Calculations on orthorhombic MoNa$_{3}$O$_{4}$ in Pmn2$_{1}$ with r2SCAN+U yield a density ρ of 3.07 g/cc and an energy above the lowest-energy combination of other phases of 60 meV/atom.
Calculations on Tb2CuAl in P4/mmm with DFT-r2SCAN yield a density ρ of 7.64 g/cc, an energy above the lowest-energy combination of other phases of 36 meV/atom and a total DOS at the Fermi energy of 0.66 per eV per atom.
With DFT-r2SCAN, we obtain for Pt8In2As in P4/mmm a density ρ of 17.24 g/cc, an energy above the lowest-energy combination of other phases of -2 meV/atom, an atomization energy per atom of 5.23 eV/atom and a total DOS at the Fermi energy of 0.49 per eV per atom.
With DFT-r2SCAN, we obtain for Nb3W2Mo4 in P-3m1 a density ρ of 11.63 g/cc, an energy above the lowest-energy combination of other phases of 9 meV/atom, an atomization energy per atom of 6.52 eV/atom and a total DOS at the Fermi energy of 0.45 per eV per atom.
Calculations on cubic PdY$_{4}$Zn in F$\bar{4}$3m with DFT-r2SCAN yield a density ρ of 5.65 g/cc, an energy above the lowest-energy combination of other phases of 24 meV/atom, an atomization energy per atom of 4.10 eV/atom and a total DOS at the Fermi energy of 0.83 per eV per atom.
Calculations on tetragonal BeGe$_{2}$HgP$_{4}$ in I$\bar{4}$ with DFT-r2SCAN yield a density ρ of 5.02 g/cc, an energy above the lowest-energy combination of other phases of 39 meV/atom and an atomization energy per atom of 3.34 eV/atom.
Calculations on rhombohedral Cu$_{3}$Pt$_{2}$ in R$\bar{3}$m with DFT-r2SCAN yield a density ρ of 14.55 g/cc, an energy above the lowest-energy combination of other phases of 33 meV/atom, an atomization energy per atom of 4.75 eV/atom and a total DOS at the Fermi energy of 0.36 per eV per atom.
Calculations on orthorhombic C$_{2}$SnTa$_{4}$ in Cmcm with DFT-r2SCAN yield a density ρ of 13.98 g/cc, an energy above the lowest-energy combination of other phases of 268 meV/atom, an atomization energy per atom of 7.52 eV/atom and a total DOS at the Fermi energy of 0.38 per eV per atom.
Calculations on monoclinic AgAsGe in C2 with r2SCAN+rVV10 yield a density ρ of 6.61 g/cc, an energy above the lowest-energy combination of other phases of 197 meV/atom, an atomization energy per atom of 3.27 eV/atom and a total DOS at the Fermi energy of 0.10 per eV per atom.
Calculations on TaNb2C2 in R-3m with DFT-r2SCAN yield a density ρ of 10.07 g/cc, an energy above the lowest-energy combination of other phases of 31 meV/atom, an atomization energy per atom of 7.86 eV/atom and a total DOS at the Fermi energy of 0.32 per eV per atom.
Calculations on monoclinic perovskite bismuth manganite in C2/c with r2SCAN+U yield a density ρ of 8.30 g/cc and an energy above the lowest-energy combination of other phases of 23 meV/atom. When BiMnO3 (perovskite) is measured, the density is 8.43 g/cm³ (from unit-cell volume).
Calculations on orthorhombic Cu$_{3}$NiO$_{6}$ in Cmmm with DFT-r2SCAN yield a density ρ of 5.90 g/cc, an energy above the lowest-energy combination of other phases of 107 meV/atom, an atomization energy per atom of 3.97 eV/atom and a total DOS at the Fermi energy of 0.19 per eV per atom.